Calculated properties

beta-Ga2O3 (C2/m), C on O's site next to Ge on Ga's site, charge 0, at a 3-fold site of O and a 4-fold site of Ga, C1 symmetry, atom: the defect's C, with 1 Ge and 2 Ga as neighbours / r2SCAN meta-GGA / on-site IFC along the stiffest principal axis (rest of the lattice fixed) 33.1 eV/Å² / on-site force constant along the intermediate principal axis (all other atoms fixed) 29.3 eV/Å² / on-site force constant along the softest direction (all other atoms fixed) 5.68 eV/Å²